Computed values

## tetragonal Ag2InAlSe4 in I-4
r²SCAN+rVV10 results
density: 5.40 g/cm³
energy above competing phases: 1 meV/atom
cohesive energy: 3.55 eV/atom

## Li4Cr2H13 in P1
r2SCAN results
density: 1.51 g/cm³
energy above competing phases: 81 meV/atom
cohesive energy: 2.45 eV/atom

## orthorhombic CsCoVF6 in Imma
r²SCAN+U results
density: 4.15 g/cm³
energy above competing phases: -16 meV/atom

## monoclinic Rb2TiVF6 in C2/m
r²SCAN+U results
density: 3.73 g/cm³
energy above competing phases: 134 meV/atom

## Na2FeCrS4 in P2/m
r2SCAN results
density: 3.24 g/cm³
energy above competing phases: 44 meV/atom
cohesive energy: 3.81 eV/atom

## tetragonal Rb3Mn2Cl7 in I4/mmm
r²SCAN+U+rVV10 results
density: 3.10 g/cm³
energy above competing phases: -1 meV/atom
expt.: density = 3.01 g/cm³ (Sr3Ti2O7 type, immersion)

## orthorhombic CrGeF7 in Imma
r²SCAN+U+rVV10 results
density: 3.76 g/cm³
energy above competing phases: 0 meV/atom

## monoclinic Sr2LuBiO6 in P2_1/c
PBE results
density: 7.28 g/cm³
energy above competing phases: -51 meV/atom
cohesive energy: 5.28 eV/atom

## monoclinic GeAs2Te4 in C2/m
vdW-DF3-opt2 results
density: 6.14 g/cm³
energy above competing phases: 21 meV/atom
states at Fermi level: 0.06 per eV per atom
expt.: GeAs2Te4 (trigonal, R-3m): density = 6.26 g/cm³ (X-ray density)

## trigonal Ga3O2 in P-3m1
r2SCAN results
density: 6.08 g/cm³
cohesive energy: 4.11 eV/atom
states at Fermi level: 0.132 per eV per atom

## LuZrAs in I4/mmm
r2SCAN results
density: 8.97 g/cm³
energy above competing phases: 78 meV/atom
cohesive energy: 5.35 eV/atom
states at Fermi level: 0.85 per eV per atom

## trigonal Ti2O in P-3m1
r2SCAN results
density: 5.11 g/cm³
energy above competing phases: 14 meV/atom
cohesive energy: 6.04 eV/atom
states at Fermi level: 0.33 per eV per atom
expt.: Ti2O (hexagonal, P-3m1): density = 5 g/cm³ (X-ray density)

## NaMg2MnO4 in P4/mbm
PBE results
density: 3.90 g/cm³
energy above competing phases: 213 meV/atom
cohesive energy: 4.55 eV/atom
states at Fermi level: 0.09 per eV per atom

## Pt5CuGa2 in I4/mmm
r2SCAN results
density: 16.85 g/cm³
energy above competing phases: 18 meV/atom
cohesive energy: 5.23 eV/atom
states at Fermi level: 0.38 per eV per atom

## triclinic Li3Ag3F13 in P-1
r2SCAN results
density: 4.06 g/cm³
energy above competing phases: 29 meV/atom
cohesive energy: 3.07 eV/atom

## orthorhombic Yb2SiO4 in Fddd
r2SCAN results
density: 7.79 g/cm³
cohesive energy: 6.08 eV/atom
states at Fermi level: 0.17 per eV per atom